Simulation summary

transition-state theory on optB88-vdW//r2SCAN+rVV10 predicts that triisobutylaluminium adsorbed on clean Cu(111) (1.48 nm² cell, gas at 10 Pa) (remark: not checked against measurements) has a log10 of the equilibrium fractional coverage by the intact molecule, ignoring reactions (250 °C) of 0.0.
transition-state theory on ωB97M-V//r2SCAN+rVV10 predicts that MoO2Cl2 adsorbed on a full inhibitor layer of phenylphosphonic acid (bound by PhPO3H2 + OH* → PC6H6O3* + H2O; 3.4 per nm²), less one molecule per cell, on amorphous SiO2 with 4.1 OH per nm² (1.45 nm² cell, gas at 10 Pa) (remark: not checked against measurements; one patch of a glass that a learned potential made; the slab has a lower form; with estimated vibrations) has a log10 of the equilibrium fractional coverage by the intact molecule, ignoring reactions (400 °C) of -3.0.
transition-state theory on r2SCAN+rVV10 gives tricarbonyl(trimethylenemethane)ruthenium adsorbed on a full inhibitor layer of iodoethane (bound by EtI → C2H5* + I*; 1.7 per nm²), less one molecule per cell, on clean (100)-oriented TiN surface (1.78 nm² cell, gas at 10 Pa) (remark: not checked against measurements; a better pose may have been missed; its electronic state is in doubt; with estimated vibrations) a log10 of the equilibrium fractional coverage by the intact molecule, ignoring reactions (250 °C) of -3.9.
transition-state theory on optB88-vdW//r2SCAN+rVV10 predicts that triisobutylaluminium adsorbed on a full inhibitor layer of (dimethylamino)trimethylsilane (bound by SiMe3(NMe2) → SiC5H14N* + ½ H2; 2.0 per nm²), less one molecule per cell, on clean W(110) (1.48 nm² cell, gas at 10 Pa) (remark: not checked against measurements; with estimated vibrations) has a log10 of the equilibrium fractional coverage by the intact molecule, ignoring reactions (250 °C) of 0.0.
transition-state theory on ωB97M-V//r2SCAN+rVV10 predicts that octylphosphonic acid adsorbed on amorphous HfO2 with 6.7 OH per nm² (2.39 nm² cell, gas at 10 Pa) (remark: not checked against measurements; one patch of a glass that a learned potential made) has a log10 of the equilibrium fractional coverage by the intact molecule, ignoring reactions (250 °C) of 0.0.
transition-state theory on optB88-vdW//r2SCAN+rVV10 gives tetrakis(tert-butoxo)hafnium adsorbed on Ru(0001) surface covered by a quarter monolayer of oxygen on hcp sites in a (2×2) pattern (1.76 nm² cell, gas at 10 Pa) (remark: not checked against measurements; includes a rearrangement of the surface) a log10 of the equilibrium fractional coverage by the intact molecule, ignoring reactions (250 °C) of -2.4.
transition-state theory on r2SCAN+rVV10 gives MoCl5 adsorbed on a full inhibitor layer of FC6H4NH2 (bound by FC6H4NH2 + OH* → C6H5NF* + H2O; 3.6 per nm²), less one molecule per cell, on amorphous Al2O3 with 7.2 OH per nm² (1.11 nm² cell, gas at 10 Pa) (remark: not checked against measurements; one patch of a glass that a learned potential made; the slab has a lower form; with estimated vibrations) a log10 of the equilibrium fractional coverage by the intact molecule, ignoring reactions (400 °C) of -3.9.